La3Ti2N3O4 (I-4m2), +2% uniaxial strain along [110]
functional: PBE
volume: 13.6 Å³ per atom

Cu (Fm-3m)
functional: WC
remark: doubtful
shear modulus (Hill average): 58.61 GPa
Young's modulus (Hill average): 158.6 GPa
elastic constant C11: 219.6 GPa
elastic constant C12: 159.0 GPa
elastic constant C44: 90.97 GPa
Poisson's ratio (Hill average): 0.352
lab value: shear modulus 48.3 GPa (293 K, 99.9% purity), Young's modulus 117 GPa (fcc), C11 168 GPa (fcc, single crystal), C12 123 GPa (fcc, single crystal, 298 K), C44 75.3 GPa (cubic, single crystal, 298 K, adiabatic), Poisson's ratio 0.343 (A1 (fcc))